{"formula": "Ba3SnTe4", "sg": "Pmm2", "xc": "r²SCAN", "mean atomic volume [Å³/atom]": 42.1}
{"formula": "Fe2Ge3", "sg": "P-4c2", "case": "Si_Ge center (5-fold site), on 1 of 24 sublattice sites", "xc": "r²SCAN", "lattice parameter a [Å]": 5.478, "c [Å]": 8.862, "⟨d_NN⟩ (dopant site, 2-fold coordination) [Å]": 2.261, "relative change in mean atomic volume [%]": -0.592}
{"formula": "ZrPtIn5", "sg": "P4/mmm", "case": "neutral In_i center, 28-atom supercell, elemental reference states", "xc": "r²SCAN+SOC", "remark": "doubtful: it includes the strain energy of another functional's geometry", "defect formation energy [eV]": 2.43}
{"formula": "TiRu3RhAl3", "sg": "P4mm", "case": "Hf_Ti center, on 1 of 4 sublattice sites", "xc": "optB88-vdW", "average DOS within approximately ±0.4 eV of the Fermi level [states/eV per atom]": 0.543}
{"formula": "antiperovskite Co3AlC", "case": "Si_Al center, 12.5% Si-doped", "xc": "r²SCAN+rVV10", "average DOS within approximately ±0.4 eV of the Fermi level [states/eV per atom]": 0.696}
{"formula": "Au3O4", "sg": "P21/c", "xc": "HSEsol", "theoretical VBM–CBM gap [eV]": 0.00}
{"formula": "Ga2Te3", "sg": "I41md", "case": "Si_Ga center, on 1 of 12 sublattice sites", "xc": "r²SCAN", "lattice parameter a [Å]": 7.775, "c [Å]": 11.79, "⟨d_NN⟩ (dopant site, 4-fold coordination) [Å]": 2.609, "relative change in mean atomic volume [%]": -0.372}
{"formula": "Sc2Ru3Al", "sg": "Cmmm", "xc": "PBEsol", "average DOS within approximately ±0.2 eV of the Fermi level [states/eV per atom]": 0.850, "G_Hill [GPa]": 67.43, "VRH-averaged elastic modulus E [GPa]": 178.9, "Poisson's ratio (Hill)": 0.327, "longitudinal wave velocity of the polycrystalline aggregate [km/s]": 5.812, "polycrystalline transverse sound velocity [km/s]": 2.947}
{"formula": "Sc9Al3O2", "sg": "P-3m1", "case": "Sn substituting for Al (site 1 of 2), 1 in 6", "xc": "PET-OMAD-S (machine-learned potential)", "substitution energy [eV]": -0.68}
{"formula": "PtN2", "sg": "Pa-3", "xc": "mBJ", "theoretical largest gap near E_F [eV]": 1.947, "theoretical energy gap between occupied and unoccupied states [eV]": 1.947}
{"formula": "MoWVSnS8", "sg": "Cm", "xc": "HSE06+D3(BJ)", "theoretical VBM–CBM gap [eV]": 0.00}
{"formula": "InGa3Se3S", "case": "Fe_Ga center (next to 1 In, 1 S and 2 Se) in a sheet, on 1 of 12 sublattice sites", "xc": "r²SCAN", "substitution energy [eV]": 1.52}
{"formula": "GaI2", "sg": "Cm", "case": "Br substituting for I (site 3 of 3), 1 in 16", "xc": "vdW-DF3-opt1", "remark": "doubtful: it includes the strain energy of another functional's geometry", "substitution energy [eV]": -0.36}
{"formula": "Ge2Si", "sg": "Pmm2", "case": "P_Si center (site 1 of 4), on 1 of 16 sublattice sites", "xc": "vdW-DF-cx", "remark": "doubtful: it includes the strain energy of another functional's geometry", "substitution energy [eV]": 0.50}
{"formula": "AuCu5(10-10)", "sg": "P-62m", "case": "15.6-Å-thick slab", "xc": "WC", "remark": "doubtful", "average DOS within approximately ±0.2 eV of the Fermi level [states/eV per atom]": 0.310}
{"formula": "CsNiC2N2Br", "sg": "I4/mmm", "xc": "LDA", "remark": "doubtful", "theoretical largest gap near E_F [eV]": 0.496}
{"formula": "Ga4GeSb2Te", "sg": "I-42m", "xc": "PBEsol", "mean atomic volume [Å³/atom]": 27.4}
{"formula": "Cu3SbSe4", "sg": "I-42m", "case": "Ca_Sb center, on 1 of 4 sublattice sites", "xc": "r²SCAN", "average DOS within approximately ±0.4 eV of the Fermi level [states/eV per atom]": 0.510}
{"formula": "BaAu2In", "sg": "R-3m", "xc": "SG4", "average DOS within approximately ±0.4 eV of the Fermi level [states/eV per atom]": 0.548}
{"formula": "Fe7GaAl4", "sg": "P-3m1", "xc": "LDA", "average DOS within approximately ±0.4 eV of the Fermi level [states/eV per atom]": 0.766, "spin polarization around the Fermi energy [%]": -36.09, "maximum atom-resolved spin moment [μ_B]": 2.289}
{"formula": "Cs2AgPbCl6", "sg": "Fm-3m", "xc": "LDA", "average DOS within approximately ±0.4 eV of the Fermi level [states/eV per atom]": 0.125}
{"formula": "TiMo3Ge7Si", "sg": "Pm", "xc": "HSE06", "average DOS within approximately ±0.4 eV of the Fermi level [states/eV per atom]": 0.303}
{"formula": "U3Pd2PtIn3", "sg": "P-6", "xc": "r²SCAN", "net magnetic moment μ [μB/atom]": 0.87}
{"formula": "Zr6AlAs2", "sg": "P-62m", "xc": "HSE06", "enthalpy of formation [eV per atom]": -0.87}